Simulation summary

When a Pca2_1 HfO$_2$ (011) slab in vacuum (8 cation layers) (P along c, adsorption of 1 OH⁻ on the P+ surface and 1 H⁺ on the P− surface per 37 Å²) is calculated with r2SCAN+rVV10 (remark: not checked against measurements), the average bond length d$_{avg}$ of O coordinated to 2 metal atoms at the surface with positive polarization charge is 1.98 Å, the mean QTAIM charge of O with 2 nearest-neighbour cations at the polarisation's positive face is -1.26 e, the average bond length d$_{avg}$ of O coordinated to 3 metal atoms at the surface with positive polarization charge is 2.09 Å, the mean QTAIM charge of O with 3 nearest-neighbour cations at the polarisation's positive face is -1.29 e, the mean bond distance to the cation for 1-coordinate OH on the positively polarised face is 1.93 Å and the mean net charge from Bader analysis of OH with 1 cation neighbour on the polarisation's positive face is -0.63 e.

We ran r2SCAN+rVV10 on a Pca2_1 ZrO$_2$ (001) slab in vacuum (6 cation layers) (polar along c, unpassivated, lateral cell optimized, areas and face polarities as cut) (remark: not checked against measurements; the film left that phase as it relaxed, and what it became depends on the search) and found that its average bond length d$_{avg}$ of O coordinated to 2 metal atoms at the surface with positive polarization charge is 1.99 Å, its mean QTAIM charge of O with 2 nearest-neighbour cations at the polarisation's positive face is -1.24 e, its average bond length d$_{avg}$ of O coordinated to 4 metal atoms at the surface with positive polarization charge is 2.23 Å and its mean QTAIM charge of O with 4 nearest-neighbour cations at the polarisation's positive face is -1.38 e.

We ran r2SCAN+rVV10 on a slab model of the monoclinic Hf$_{0.5}$Zr$_{0.5}$O$_2$ (111) surface (P21/c, free-standing, 5 cation layers) (alternating Hf and Zr planes, -3% biaxial strain, clean surfaces) (remark: not checked against measurements) and found that its average M–O_2c bond length at the lower-vacuum-level surface is 2.00 Å, its average net charge from Bader partitioning for oxygen bonded to 2 cations at the surface with the lower vacuum energy level is -1.27 e, its average M–O_3c bond length at the lower-vacuum-level surface is 2.13 Å, its average net charge from Bader partitioning for oxygen bonded to 3 cations at the surface with the lower vacuum energy level is -1.33 e, its average M–O_4c bond length at the lower-vacuum-level surface is 2.19 Å and its average net charge from Bader partitioning for oxygen bonded to 4 cations at the surface with the lower vacuum energy level is -1.34 e.

When a free-standing (001) film of 10 cation layers cut from rutile (P42/mnm) TiO2 (in-plane lattice relaxed, with areas as cut, bare) is calculated with r2SCAN+rVV10 (remark: not checked against measurements), the avg. bond length of surface O (CN = 2) is 1.86 Å and the ⟨q$_{Bader}$⟩ of surface O_2c is -1.13 e.